Simulation summary

crystal & space group & system & method & remark & result \\
\hline
Hf2N4TiZr & R-3m, No. 166 & Mo replacing Hf (MoHf), substituted fraction x = 1/8 & DFT-HSE06 & - & substitutional energy 2.96 eV \\
AgAlSTe & Cc, No. 9 & - & rMS-RPBEl & - & formation energy per atom -0.50 eV/atom \\
BrCs3H2 & P-3m1, No. 164 & neutral H self-interstitial (H_i), 24-atom supercell & DFT-r2SCAN & - & total spin magnetic moment of the cell 1 Bohr magnetons; largest local magnetic moment (spin contribution) 0.034 Bohr magnetons \\
La2Sb(100) surface & I4/mmm, No. 139 & 9.1 Å thick film & WC & - & mean density of states in a window of roughly ±0.2 eV centred on E_F 1.314 states/eV per atom \\
Br6K2V & Fm-3m, No. 225 & - & DFT-PBEsol & - & mean density of states in a window of roughly ±0.4 eV centred on E_F 0.438 states/eV per atom; spin polarization near the Fermi level 95.50 %; largest local magnetic moment (spin contribution) 1.058 Bohr magnetons \\
SrAuP & I41md & (100) surface, 6.4 Å film & DFT-r2SCAN & doubtful & E_vac − E_F 3.48 eV \\
Ca5LaN4 & C2/m & (010) surface, 7.2 Å film & vdW-DF3-opt1 & - & mean density of states in a window of roughly ±0.2 eV centred on E_F 0.297 states/eV per atom \\
orthorhombic CZSiS & - & Pb replacing Zn (PbZn), substituted fraction x = 1/4 & SCAN+rVV10 & doubtful: it includes the strain energy of another functional's geometry & substitutional energy 1.56 eV \\
InS & Pnnm & Al substituting for S, 1 in 16 & DFT-r2SCAN & - & substitutional energy 4.12 eV \\
Ga3Bi & P63/mmc & (0001) surface, 11.5 Å film & DFT-r2SCAN & - & surface energy 0.47 J/m² \\
P2SbSn4 & R-3m, No. 166 & - & DFT-r2SCAN & - & a 4.106 angstrom; c-axis lattice parameter 36.40 angstrom; calculated density 6.173 g/cm³; average nearest-neighbor distance 2.825 angstrom; shortest interatomic distance d_min 2.715 angstrom \\
AgNiPt4(110) surface & P4/mmm, No. 123 & 5.8 Å thick film & PBEsol+SOC & doubtful & surface energy 2.14 J/m² \\